The neutral point defect V$_\text{Sc}$ (site 2 of 3) in YSc$_5$N$_6$ (P$\bar{3}$m1, No. 164) (36-atom cell, from the pure elements) was studied in PBEsol, where its ΔE$_f$ equals 9.86 eV. Within optB86b-vdW, the point defect Bi$_\text{Si}$ (4-fold site) in ordered Ge$_{1.5}$Si$_{1.5}$N$_4$ (R$\bar{3}$m, No. 166) (1 in 6) is found to have a computed largest E$_g$ near the Fermi energy of 0.428 eV and a computed occupied-unoccupied gap of 0.000 eV.